DFT results

* diamond cubic Si in Fd-3m, Sn on Si's site next to interstitial Fe, charge +1, spin 3/2, about C2v symmetry, nucleus: Si with 4 Si at 2.35 to 2.36 Å, 4.55 Å from the atom with the most spin, mean of 2 alike: PBEsol on HSE06 geometries (remark: the isotropic part lacks core polarization) isotropic ²⁹Si hyperfine coupling a -3.04 MHz, axial ²⁹Si hyperfine coupling b (A∥ = a + 2b) -0.39 MHz
* Ba7Al4Ge9 in Fmm2, relaxed using the r2SCAN functional, c the shortest axis and b the longest: PBEsol product ρλ of resistivity and mean free path (constant mean free path, along a) 110 ×10⁻¹⁶ Ω m², product ρλ of resistivity and mean free path (constant mean free path, along b) 98.7 ×10⁻¹⁶ Ω m², product ρλ of resistivity and mean free path (constant mean free path, along c) 32.2 ×10⁻¹⁶ Ω m², product ρλ of resistivity and mean free path (constant mean free path, from the conductivity's mean over directions) 59.6 ×10⁻¹⁶ Ω m²
* amorphous SiO2 with 4.1 OH per nm², trimethoxy(phenyl)silane adsorbed, 1.45 nm² cell: r²SCAN+rVV10 (remark: not checked against measurements; one patch of a glass that a learned potential made; the slab has a lower form) molecular adsorption energy (negative if bound) -1.46 eV
* amorphous InGaZnO_x (In/Ga/Zn molar ratio 2/1/1), O atom (of a hydroxyl; neighbours Ga at 2.06 Å (which has 5 O), In at 2.12 Å (5 O), Zn at 2.21 Å (4 O); H at 0.980 Å; 0.98 Å from the defect) at interstitial H (charge -1; as a hydroxyl; nearest metals In at 2.5 Å, Zn at 2.6 Å, Ga at 2.6 Å, In at 2.6 Å and In at 3.0 Å): r²SCAN ΔSCF (remark: a learned potential made the glass; it may ionize in a larger cell; metals trap two of the electrons, and in HSE06 such forms are almost never as stable as charge +1; includes a lasting rearrangement of the glass; without the cell's charged background, about 0.2 eV higher per unit of positive charge) core-level O 1s binding-energy shift (relative to its element's mean in the defect-free film) 1.27 eV